DFT results

SCAN predicts that Na2TaNbO6 [Pmm2] (remark: doubtful: it includes the strain energy of another functional's geometry) has an enthalpy of formation of -2.8 eV/atom.
PET-OMat-S (machine-learned potential) predicts that NbGaBi [Cc] has a softest optical mode frequency at q = 0 (negative if unstable) of 47.29 cm-1.